Calculated properties

1. freestanding HfO₂ membrane with (101) faces and 6 cation layers, derived from the tetragonal P42/nmc polymorph, indexed on a 3.6 × 3.6 × 5.2 Å cell, with 2 H2O taken up on each face, doped with 1 Al for Hf and 1 interstitial H per 45 Å² cell, dopants in the outermost cation layer at the face with the lower vacuum level before doping: r²SCAN+rVV10 (remark: not checked against measurements; the doped film is only metastable) solution energy (taking up corundum and H2O and giving off monoclinic HfO2) -0.562 eV per Al
2. In₂Se₂Te monolayer, α-In₂Se₃ structure, selenium-indium-tellurium-indium-selenium from the bottom, relaxed from a polar start, fourfold metal below and sixfold above: r²SCAN+rVV10 (remark: not checked against measurements; another form is lower than the polar one) thickness between its outer atomic planes 7.08 Å, height of the middle anion above the metals' mean 0.417 Å, out-of-plane 2D polarization (positive upward) -10.20 pC/m, electrostatic potential step (vacuum above minus below) -1.152 V
3. hydroxylated wurtzite ZnO(10-10), with 3.0 terminal OH, 3.0 bridging OH and 3.0 H2O per nm², surface O atom (bonded to H and Zn, and to Hf of the adsorbate; donating an H bond to O; 0.1 Å below the adsorbate-free surface's top heavy atom) beside the adsorbed product of the step O-H* + Hf(NEtMe)4 → O-Hf(NEtMe)3* + HNEtMe, coverage 0.75 per nm²: PBEsol ΔSCF on r²SCAN+rVV10 geometries (remark: its lab check passed, but had no case like this; the product may have lower forms) core-level O 1s binding energy (from the vacuum level of the adsorbate-free surface, calibrated to one measured line) 535.46 eV, core-level O 1s binding-energy shift (relative to the substrate's own line) 0.41 eV
4. bare Ru(0001), one impact of a neutral 50 eV Ar atom, incident along the normal, on a line that passes 1.49 Å from Ru at the top and 1.54 Å from Ru at the top, slab at 0 K: r²SCAN molecular dynamics (remark: not checked against measurements; one trajectory, not a mean) number of the slab's bonds left broken 0.00
5. amorphous In-Ga-Zn-O (In:Ga:Zn = 1:2:1), O atom (bonded to 3 In and 1 Ga; 3.57 Å from the defect) at an O vacancy holding one H (charge -1; as H on metal; the missing O was bonded to 1 In and 2 Zn; nearest metals Zn at 1.7 Å, Zn at 1.9 Å, In at 2.3 Å, Ga at 3.3 Å and Ga at 3.7 Å): DFT-r2SCAN (remark: such values missed their lab check; a learned potential made the glass; metals trap two of the electrons, and in HSE06 such forms are almost never as stable as charge +1) quadrupole coupling C_Q of ¹⁷O 1.85 MHz, field-gradient asymmetry η 0.21
6. zinc-blende BP, barium on the boron site (BaB): DFT-r2SCAN Bader charge of the Ba atom (defect charge +1) 1.08 e, Bader charge of the Ba atom (defect charge 0) 1.06 e, Bader charge of the Ba atom (defect charge -1) 1.05 e
7. H interstitial in amorphous In-Hf-O (In:Hf = 5:1), mean over samples: HSE06 (relaxed in HSE06) + transition-state theory with r²SCAN prefactors (remark: a learned potential made the glass; the activation energy is too high, to judge by measurements on In-Ga-Zn oxides) log10 of the defect's diffusivity in cm²/s (at 100 °C, Fermi level at the conduction band minimum, with trapping at charge -1) -18.0, log10 of the defect's diffusivity in cm²/s (at 200 °C, Fermi level at the conduction band minimum, with trapping at charge -1) -14.4, log10 of the defect's diffusivity in cm²/s (at 300 °C, Fermi level at the conduction band minimum, with trapping at charge -1) -12.1, log10 of the defect's diffusivity in cm²/s (at 400 °C, Fermi level at the conduction band minimum, with trapping at charge -1) -10.5
8. α-cristobalite SiO₂(101) slab terminated by 2.4 Me3SiO and 2.4 OH groups per nm² of surface, C atom (in a molecule with no bond to the surface; bonded to 3 H and N; one of 6 alike) of intact adsorbed SiH(NMe2)3, coverage 0.61 per nm²: r²SCAN+rVV10 (remark: one of several forms of this termination) shortest bond length C-H 1.09 Å, longest bond length C-H 1.10 Å, bond length C-N 1.47 Å, height above the adsorbate-free surface's top heavy atom -1.3 Å
9. surface-hydroxylated m-HfO₂(001) (7.6 OH_br/nm²), surface Hf atom (bonded to 6 O, and to N of the adsorbate; 0.9 Å below the adsorbate-free surface's top heavy atom) beside the adsorbed product of the step O-H* + O-Hf(C5H5)(NMe2)2* → (O)2Hf(C5H5)(NMe2)* + HNMe2 (earlier: HfCp(NMe2)3 binds at O-H and loses NMe2 as HNMe2), coverage 0.95 per nm²: PBEsol ΔSCF on r²SCAN+rVV10 geometries (remark: its lab check passed, but had no case like this; the product may have lower forms; less sure for a transition metal in a compound) core-level Hf 4f7/2 binding-energy shift (relative to the substrate's own line) -0.05 eV
10. subsurface Si_i in Al₃Ti(110) (Al termination), 1.4 Si atoms/nm², most stable site 2.15 to 5 Å deep: RPBE on rescaled rev-vdW-DF2 geometries (remark: the same calculation in rev-vdW-DF2 missed its lab check on pure metals; metastable, as a structure with a displaced host atom lies over 1 eV lower) absorption energy (Si taken from solid Si, negative if exothermic) 1.37 eV
11. amorphous In-Ga-Zn-O (In:Ga:Zn = 10:1:1), O vacancy (charge +1): LAK on r²SCAN geometries (remark: not checked against measurements; a learned potential made the glass; such forms are almost never the stable ones; most sites may ionize in a larger cell; some sites ionize in HSE06) standard deviation of the whole ESR pattern from In, Ga and H hyperfine splittings (mean over 11 sites) 252.7 mT, standard deviation of the whole ESR pattern from In, Ga and H hyperfine splittings (lowest of 11 sites) 43.4 mT, standard deviation of the whole ESR pattern from In, Ga and H hyperfine splittings (highest of 11 sites) 484.1 mT, scatter (1σ) of the standard deviation of the whole ESR pattern from In, Ga and H hyperfine splittings (over 11 sites) 154.8 mT
12. IrSi (space group Pnma), La migration by the vacancy mechanism, on Si's site, paired with a vacancy of Si, axes b < a < c: RPBE on r²SCAN geometries (remark: not checked against measurements; an upper bound; activation energies built on it missed their lab check) migration barrier (along [010]) 2.12 eV, upper bound on the migration barrier (within the (001) plane) 2.87 eV, upper bound on the migration barrier (in all three dimensions) 2.99 eV
13. the reaction RuO3(OH)* → RuO4* + H* on Al/Ru-terminated RuAl(110): RPBE//rev-vdW-DF2 activation barrier from the adsorbed reactant 1.25 eV
14. bare (100)-oriented germanium surface with asymmetric dimers in a primitive (2×2) pattern, Cl atom (bonded to Al; one of 2 alike) of intact adsorbed AlCl3, coverage 0.78 per nm²: PBEsol ΔSCF on r²SCAN+rVV10 geometries (remark: not checked against measurements) core-level Cl 2p3/2 binding-energy shift (relative to Cl bonded to Al in gaseous AlCl3) -2.86 eV
15. the aqueous oxidation of the Si-Si bond of Si(SiH3)(OH)2-SiH3 (a cluster model of silicon) by HO2⁻, 4 further explicit waters, etchant at 1 mol/L, multistep oxidation: r²SCAN-D4/SMD//B3LYP-D4 (remark: this method missed its lab check) Gibbs energy barrier at 25 °C (largest rise from the reactants or any minimum reached first) 34.9 kJ/mol, log10 of the Eyring rate per bond in s⁻¹ (25 °C, 1 mol/L of etchant) 6.7
16. AlAs, interstitial phosphorus atom (Pᵢ), charge -1, no free-carrier scattering: PBEsol (partly with r²SCAN force constants) + T-matrix and Boltzmann transport (remark: the same calculation in r2SCAN missed its lab check on dopants that give free carriers; the defect's scattering is probably a little low; from a small supercell, whose images affect the defect strongly) lattice thermal conductivity at 300 K (1e17 defects/cm³) 70.3 W/(m K), lattice thermal conductivity at 300 K (1e18 defects/cm³) 67.9 W/(m K), lattice thermal conductivity at 300 K (1e19 defects/cm³) 53.6 W/(m K), lattice thermal conductivity at 300 K (1e20 defects/cm³) 24.5 W/(m K), lattice thermal conductivity at 300 K (1e21 defects/cm³) 8.19 W/(m K)